Calculated properties

We ran optB88-vdW//r²SCAN+rVV10 on the reaction O-H* + Ru(tmm)(CO)3 → O-Ru(CO)3(tmm·H)* (Ru(tmm)(CO)3 = tricarbonyl(trimethylenemethane)ruthenium) at a full inhibitor layer of tris(dimethylamino)(methyl)silane (bound by SiMe(NMe2)3 + H* → SiC5H15N2* + C2H7N; 1.4 per nm²) on amorphous SiO2 with 4.1 OH/nm² (1.45 nm² periodic slab model) (remark: not checked against measurements; from a constrained structure, not a true saddle; one patch of a glass that a learned potential made; the slab has a lower form) and found that its transition-state energy relative to the separated reactants is 0.59 eV, its reaction barrier from the adsorbed state is 1.43 eV and its shift of the transition-state energy by the inhibitor, inhibited less uninhibited surface, each at its best site is 0.69 eV.